Calculated properties

Crystal, Space group, System, Theory, Remark, Result
F-terminated monoclinic HfO2(001) (7.6 bridging F/nm²), -, "Ge atom (bonded to 4 H) of intact adsorbed GeH4, adsorbate coverage of 0.95 per nm²", PBEsol ΔSCF on r²SCAN+rVV10 geometries, "not checked against measurements; one of several forms of this termination; the surface is metastable, as it has a lower form; a 3p hole stands in for the 3d one", germanium 3d5/2 core-electron binding energy shift (ΔCEBE) from Ge bonded to 4 H in gaseous GeH4 -0.34 eV
C, "Fd-3m, No. 227", "substitutional S on the C site at the 90° Shockley partial dislocation, Burgers vector 1/6⟨112⟩, line along ⟨110⟩, glide plane (111), core structure: glide set, with the double-period reconstruction, one defect per 10.1 Å of line", HSE06 on r²SCAN geometries, not checked against measurements, "thermodynamically stable defect charge state at the core, midgap Fermi level 0.00 e; lowest-formation-energy charge state in the bulk crystal, EF at midgap 1 e; ε(+2/+1) − E_VBM,bulk at the core 0.91 eV; ε(+1/0) − E_VBM,bulk at the core 1.66 eV; ε(0/-2) − E_VBM,bulk at the core 4.18 eV; ε(+2/+1) − E_VBM in the bulk 2.45 eV"
polar orthorhombic (Pca21) HfO2 with Y on 12.5% of the cation sites and compensating vacancies on 3.12% of the O sites, -, "(001) film, +2% biaxial strain, Hf28Y4O62 SQS cell, single domain, axis 1 = long axis, axis 3 ∥ P (fluorite reference)", r²SCAN+rVV10, not checked against measurements, "substrate-clamped piezoelectric constant d33,f in the out-of-plane direction -5.68 pm/V"
"Ge-substituted AlP (F-43m, 3.12% Ge occupancy on the Al site, 7.6×10²⁰ cm⁻³)", -, "periodically repeated neutral dopants, lattice constants fixed at the undoped r2SCAN values, no SOC", HSE06 on r²SCAN geometries, this method missed its lab check; its carriers are neither clearly free nor bound, "calculated bandgap shift upon doping, measured between the host-like band edges -0.012 eV"
transition state of the gas-phase protolysis Pt(MeCp)(CH3)Cl2 + HCl → Pt(MeCp)Cl3 + CH4, -, reaction step 2 of 2 on the singlet potential energy surface, ωB97X-D3(BJ), -, Pt–C distance (bond broken in the reaction) 2.89 Å; MBO(Pt–C) for the bond broken during the reaction 0.20; H–Cl distance (bond broken in the reaction) 2.60 Å; MBO(H–Cl) for the bond broken during the reaction 0.02; Pt–Cl distance (bond formed in the reaction) 3.62 Å; Pt-Cl Mayer bond order (bond formed by the reaction) 0.17
gas-phase dissociative electron attachment e⁻ + VCl3(NHtBu) → VCl2(NHtBu) + Cl⁻, -, -, PBE0-D3(BJ)//ωB97X-D3(BJ), not checked against measurements, thermochemical onset at 0 K -0.19 eV
"β-Si3N4(0001) (NH2: 6.0 nm⁻², NH: 6.0 nm⁻²)", -, "band of the Si-N stretch of NH2 bonded to Si (one mode per cell) at the reacting site after the step N-H* + SiMe3Cl → N-SiMe2Cl* + CH4, A_cell = 1.5 nm²", DFT-PBEsol, "not checked against measurements; the product may have lower forms; rough, from few k-points", sum of the two in-plane components of the infrared intensity per cell 150 km/mol
gas-phase dissociative ionization e⁻ + Hf(NHMe)(NMe2)3 → Hf(NHMe)(NMe2)2⁺ + NMe2 + 2 e⁻, -, -, B2GP-PLYP-D3(BJ)//ωB97X-D3(BJ), not checked against measurements, thermochemical onset at 0 K 9.41 eV
amorphous oxide with a metal composition of In:Ga:Zn = 3:2:1, -, "O atom (neighbours Ga at 1.90 Å (which has 5 O), Zn at 1.93 Å (4 O), Zn at 1.97 Å (5 O), In at 2.64 Å (5 O); 2.66 Å from the defect) at an O vacancy (charge +2; the missing O was bonded to 2 In, 1 Ga and 1 Zn; nearest metals In at 2.4 Å, In at 2.5 Å, Ga at 2.6 Å, Zn at 2.9 Å and Zn at 3.0 Å), 1 eV broadening, energies calibrated against the measured ZnO peak", r²SCAN with half a core hole, such values missed their lab check; a learned potential made the glass, oxygen K-edge XAS onset (0.25 Mb cross-section threshold) 531.89 eV; center of mass of the O K-edge XAS spectrum between 528 and 548 eV 538.92 eV; energy position of peak 1 of 2 in the O K-edge X-ray absorption near-edge structure 534.9 eV; O K-edge absorption peak energy (2nd of 2 peaks) 540.3 eV
amorphous gallium-zinc oxide (1:1 Ga:Zn), -, "Zn atom (bonded to 4 O; 3.39 Å from the defect) at interstitial H (charge +1; as a hydroxyl; nearest metals Ga at 2.4 Å, Ga at 2.5 Å, Ga at 2.6 Å, Zn at 2.9 Å and Zn at 3.1 Å)", LAK on r²SCAN geometries, such values missed their lab check; a learned potential made the glass; includes a lasting rearrangement of the glass, C_Q(⁶⁷Zn) -22.8 MHz
added fluorine atom in amorphous Ti37Al27C36, -, "in one cell, at the most stable site, with nearby atoms Al 1.90, Ti 2.14, Ti 2.38 Å away, without zero-point energy", DFT-r2SCAN, "not checked against measurements; a site's energy may be too low, if the glass itself settled; a cell of the glass isn't fully settled; a most stable site has a host atom moved to another place, and a lower one may have been missed; a learned potential made the glass", "solution energy Es per dissolved atom at the energetically preferred site, from F2 gas -4.37 eV"
θ-Al2O3, -, "N_O defect, O site, CN = 4 (Al), d_avg = 1.93 Å, M = 1 μB (q = 0), 0 μB (q = -1), metastable at q = 0", DFT-r2SCAN, such energies were too low in their lab check, vertical photoluminescence energy for electron capture at charge 0 2.81 eV; Franck-Condon photoionization energy for hole release from charge 0 2.76 eV
1T-CdCl2 bilayer in the AA (AbC AbC) configuration, -, "stacking order: bottom → top, anions: uppercase", DFT (LDA), not checked against measurements, perpendicular distance between facing atomic planes of neighbouring layers 2.838 Å; interlayer shear mode of rigid layers 16.6 1/cm; out-of-plane rigid-layer mode frequency 31.5 1/cm
amorphous ZnSnO3 network, -, "reaction Sn-O + H2O → Sn-OH + H-O of one molecule with one Sn-O bond, single representative site, r(Sn–O) = 2.03 Å, 6 O on the attacked Sn, 1 Zn + 2 Sn on the leaving O, angles to the bond 106°/128°", PBE0-D3(BJ) on r²SCAN+rVV10 geometries, a learned potential made the glass, "calculated Eg (Γ point, unreacted cell without the molecule) 3.16 eV"
reaction Mo(CH2CHCH2)Cp(CO)2* → Mo(CH2CCH2)Cp(CO)2* + H* on Mo(321) precovered with 1.8 (Cp) per nm², -, lateral cell area: 1.67 nm², harmonic transition-state theory on rev-vdW-DF2, "this method missed its lab check on clean surfaces' barriers; an adsorbate's ring lies on the surface, and has nearly left its metal; it may split as it lands; may be too fast, as any rise to the separated fragments isn't counted", log10 of the forward rate constant in s⁻¹ at 200 °C 2.0; log10 of the forward rate constant in s⁻¹ at 300 °C 4.1; log10 of the forward rate constant in s⁻¹ at 400 °C 5.5
antipolar orthorhombic (Pbca) HfO2 with La on 6.25% of the cation sites and H on 3.12% of the anion sites, -, "stress-free, one quasi-random Hf30La2O62H2 cell", HSE06 on r²SCAN+rVV10 geometries, not checked against measurements, "highest occupied electronic level measured from that of the polar Pca2_1 structure, with energies lined up at the anions -0.02 eV; CBM position referenced to the CBM of the polar Pca21 phase, using anion alignment -0.12 eV"
amorphous SiO2 with 4.1 OH per nm², -, "band of the Hf-Cl stretch of Cl bonded to Hf (one mode per cell) at the reacting site before the step (O)2HfCl2* + H2O → (O)2HfCl(OH)* + HCl (earlier: HfCl4 binds at O-H and loses Cl as HCl, then the grafted group loses Cl as HCl to another O-H), 1.5 nm² cell", HSE06-D3(BJ), "one small patch, and a learned potential made the glass", average interatomic distance in the bonds that stretch 2.305 Å
amorphous indium-gallium oxide (2:1 In:Ga), -, "In atom (bonded to 6 O at 2.11 to 2.36 Å), non-defective cell, melt-quench realization 7", DFT-r2SCAN, "such values missed their lab check, which had only other elements; a learned potential made the glass", ¹¹⁵In nuclear quadrupole coupling constant (C_Q) 234 MHz; asymmetry parameter of the nuclear quadrupole interaction 0.38
zinc blende Si0.5Ge0.5, "F-43m, No. 216", "Fe_Si defect, an ordered alloy, charge -1, spin 5/2, about Td symmetry, nucleus: Ge with 3 Si at 2.39 Å and 1 Fe at 2.43 Å, 2.43 Å from the atom with the most spin, mean of 4 alike", DFT-HSE06, the ground state is unsure, N↑ − N↓ in the atom's Voronoi cell 0.099 electrons; Ns↑ − Ns↓ in the atom's PAW sphere 0.008 electrons; atomic p spin population ρp (PAW sphere) 0.027 electrons; d-projected spin magnetization within the atom's PAW sphere 0.007 electrons
amorphous oxide with a metal composition of In:Ga:Zn = 2:1:2, -, "O atom (of a hydroxyl; neighbours In at 2.07 Å (which has 6 O), In at 2.17 Å (5 O); H at 0.979 Å; 0.98 Å from the defect) at interstitial H (charge +1; as a hydroxyl; nearest metals In at 2.5 Å, In at 2.5 Å, In at 2.7 Å, Zn at 3.0 Å and In at 3.3 Å)", LAK on r²SCAN geometries, such values missed their lab check; a learned potential made the glass, ¹⁷O quadrupolar coupling constant C_Q -5.70 MHz; asymmetry parameter of the nuclear quadrupole interaction 0.52
h-BN, -, "Mg_B–C_B center, C1-symmetric configuration, charge +1, at the experimental lattice", DFT-r2SCAN, -, shortest C–N bond length at the defect 1.306 Å; total spin magnetic moment 1 μB
the reaction HCHO* → HCO* + H* on Ru(0001) precovered with 2.9 CH2CHCH2 per nm², -, 1.02 nm² cell, harmonic transition-state theory on RPBE//rev-vdW-DF2, -, log10 of the forward rate constant in s⁻¹ at 200 °C 11.9; log10 of the forward rate constant in s⁻¹ at 300 °C 12.2; log10 of the forward rate constant in s⁻¹ at 400 °C 12.3
reactant complex of the gas-phase oxidative addition TaHCp2 + N2H4 → TaH(NH2)2Cp2, -, triplet spin state, ωB97X-D3(BJ), -, relative entropy at 298 K and 1 bar (vs. separated reactants) -130.6 J/(mol K); Σq_Hirshfeld (atoms of reactant 1) 0.04 e; fragment spin population of reactant 1 1.96
"Pt(MeCp)Me3 adsorbed on chlorinated rutile TiO2(110), with 2.6 terminal Cl and 2.6 bridging Cl per nm²", -, molecularly adsorbed at 0.87 per nm², r²SCAN+rVV10, -, "surface distortion energy 0.27 eV; adsorbate deformation energy 0.19 eV; interaction term of the adsorption energy, with adsorbate and surface in their deformed geometries -1.49 eV; change in nonlocal dispersion energy on adsorption -0.70 eV"
surface reaction AlI3_ad → AlI2_ad + I_ad on Al-terminated Al3Ta(110) in the presence of 7.2 coadsorbed Br per nm², -, lateral cell area: 1.4 nm², optB88-vdW//rev-vdW-DF2, the same calculation in rev-vdW-DF2 missed its lab check on clean surfaces' barriers; the surface itself rearranges; the layer rearranges into a lower form than its reference; an adsorbed state may be short-lived; the layer has a lower arrangement that the search missed; counts from the reactant's rearranged layer; may include a further rebuilding of the surface, Ea from the adsorbed reactant 0.83 eV
"transfer of one iodine atom from ScI3* to the surface, leaving ScI2*, on Al/Sc-terminated Al3Sc(111) with Sc preadsorbed at an areal density of 10.3 nm⁻²", -, lateral cell area: 1.16 nm², harmonic transition-state theory on RPBE//rev-vdW-DF2, "the saddle has no imaginary mode on a rigid slab; may include the slab's own magnetism; may be too fast, as any rise to the separated fragments isn't counted", log10 of the probability of reaction per surface impingement from the gas at 300 °C 0.0
Cl substituting for Ni at the (110) twin boundary in MnP-type NiSi, -, "substituting on the most compressed Ni site, one solute atom per 0.68 nm²", DFT-r2SCAN, not checked against measurements; the solute relaxes over 1 Å off that site, impurity segregation energy with respect to a substitutional lattice site in bulk NiSi (negative if bound) -0.37 eV
4H-CSi, -, "Si-site vanadium next to C-site B, 4H polytype, charge -1, spin 1/2, on the quasi-cubic site of C and the quasi-cubic site of Si, about Cs symmetry, nucleus: Si with 4 C at 1.86 to 1.90 Å, 3.0 Å from the atom with the most spin, mean of 2 alike", DFT-HSE06, a mean over unlike nuclei or directions; sensitive to the k-mesh; the isotropic part lacks core polarization, ²⁹Si isotropic hyperfine coupling constant -27.5 MHz; anisotropic ²⁹Si hyperfine constant b (A∥ = a + 2b) -1.19 MHz
"Pt(111), with a quarter layer of O in fcc hollows (2×2)", -, "Ru atom (in C9H9O3Ru; bonded to 7 C, and to Pt of the surface) of the adsorbed product of the step Ru(dmbd)(CO)3 → C9H9O3Ru* + H* (Ru(dmbd)(CO)3 dissociates at a C-H bond of one of the diene's methyls; dmbd = 2,3-dimethylbutadiene), coverage 0.94 per nm²", RPBE ΔSCF on r²SCAN+rVV10 geometries, "its lab check passed, but had no case like this; the program warned about the relaxation's electronic state; its calibration, in a metal, may not carry over; the product may have lower forms; less sure for a transition metal in a compound", "EB(Ru 3d5/2) (EF = 0, calibrated to one experimental line) 280.48 eV"
the reaction Al(C2H5)2(hfac)* → Al(C2H5)(hfac)* + C2H5* on Al/Cu-terminated θ-CuAl2(101), -, hfac: hexafluoroacetylacetonate, rev-vdW-DF2, this method missed its lab check; an earlier saddle may be higher; further bonds break past the saddle, Ea from the adsorbed reactant 0.42 eV; ETS − E(gas-phase reactant) -1.41 eV
gaseous LaH(OiPr), -, name: hydrido(isopropoxo)lanthanum, ωB97M-V//ωB97X-D3(BJ), not checked against measurements, adiabatic IE 5.00 eV
"Si(100)-(2×1), with one H on each dimer atom", -, "etch step (*Si)2(*SiH)SiH + F2(g) → (*Si)(*SiH)SiHF + *SiF (F2 breaking the Si-Si back bond; doped with As; As in place of a subsurface Si, two bonds from the site), 1.18 nm² cell", r²SCAN+rVV10, "for very heavy doping, and the dopant's effect is uncertain by about 0.1 eV", "shorter formed Si–F bond length, final state 1.60 Å; length of the longer of the two newly formed Si-F bonds in the product 1.62 Å"